Computed values

When Ir3 Ru1 Si4 Y2 (space group P4̄m2, No. 115) is calculated with r2SCAN, the minimum Ir–Si interatomic distance is 2.38 Å, the minimum Ru–Si interatomic distance is 2.40 Å and the minimum Y–Ir interatomic distance is 3.16 Å.
When HfTa3Co2 (space group Fmm2) is calculated with r2SCAN, the width of the hyperbolic frequency range is 0.00 eV and the mean interband ε″ (800–2500 nm) is 59.
When Ca1 N1 Sr2 Zn1 (space group P4/mmm, No. 123) is calculated with r2SCAN+rVV10, the main component Vzz of the EFG tensor at Sr is -18.5 ×10²¹ V/m², the quadrupole asymmetry parameter for strontium is 0.03, the absolute value of the nuclear quadrupole coupling constant of strontium is 136 MHz, the position of the highest-frequency peak in the strontium NQR spectrum is 22.7 MHz, the main component Vzz of the EFG tensor at Ca is -11.4 ×10²¹ V/m² and the quadrupole asymmetry parameter for calcium is 0.00.
When Cu1 Mg3 Ni2 (space group Cmmm, No. 65) is calculated with r2SCAN (remark: metallic, and in good metals electrons carry most of the heat), the bulk modulus divided by modulus of rigidity is 2.65, the speed of longitudinal sound waves is 5.23 km/s, the shear wave velocity is 2.62 km/s, the average speed of sound is 2.94 km/s, the Debye temp. is 362 K and the minimum lattice thermal conductivity is 0.99 W/(m·K).
When Ta1 Ti1 W14 (space group Cmmm, No. 65) is calculated with r2SCAN, the nearest-neighbour W–W distance is 2.72 Å, the minimum Ta–W interatomic distance is 2.75 Å and the minimum Ti–W interatomic distance is 2.75 Å.
When Y2Ru2Ga (space group Immm) is calculated with r2SCAN, the resistivity–mean free path product along the worst axis is 21.5 ×10⁻¹⁶ Ω m².
We ran r2SCAN shifted to the HSE06 gap on Bi2 O6 Sr1 Zr1 (space group R3, No. 146) and found that its RI at 589 nm (polarization ⊥ c) is 2.32 and its refractive index along the c axis at 589 nm is 2.26.
When B4 Cr2 Nb1 (space group Immm, No. 71) is calculated with r2SCAN, the bare plasma frequency ωpl is 3.54 eV, the √⟨v_F²⟩ is 3.34 ×10⁵ m/s, the resistivity–mean free path product (ρλ) is 14.4 ×10⁻¹⁶ Ω m², the lowest plasma frequency ωp is 2.38 eV, the largest principal value of ωp is 4.34 eV and the product of resistivity and electron mean free path along the most favourable axis is 10.1 ×10⁻¹⁶ Ω m².
We ran r2SCAN+U on Cr1 F5 K2 (space group Pnma, No. 62) and found that its main component Vzz of the EFG tensor at Cr is -2.77 ×10²¹ V/m², its quadrupole asymmetry parameter for chromium is 0.05, its absolute value of the nuclear quadrupole coupling constant of chromium is 10.0 MHz and its position of the highest-frequency peak in the chromium NQR spectrum is 5.02 MHz.
When Ca6PtAg (space group Amm2) is calculated with r2SCAN, the width of the hyperbolic frequency range is 0.00 eV and the mean interband ε″ (800–2500 nm) is 32.
When V3Cr2Al2 (space group R-3m) is calculated with r2SCAN + SOC, the MAE/V is -0.31 MJ/m³, the E_MCA is -0.037 meV per magnetic atom and the spin magnetisation is 0.15 T.
We ran r2SCAN on Y5Mg4Pd2 (space group Pbam) and found that its minimum Y–Pd interatomic distance is 2.85 Å, its minimum Mg–Pd interatomic distance is 2.93 Å and its minimum Y–Mg interatomic distance is 3.26 Å.